Calculations on an additional S atom in a-Ti₃₅Si₂₂N₄₃ (in one cell, at the most stable site, with nearby atoms Ti 2.44, Ti 2.48, Ti 2.51, Ti 2.56, N 2.72, Ti 2.77 Å away) with r²SCAN (remark: a most stable site has a host atom moved to another place, and a lower one may have been missed; a learned potential made the glass) yield a wavenumber of the lowest of three localised sulfur modes in a rigid host of 218 cm^-1, a frequency of the second-lowest of the three sulfur vibrational modes with the host held fixed of 285 cm^-1 and a vibrational frequency ν_max of S (highest of 3 modes, fixed host) of 343 cm^-1.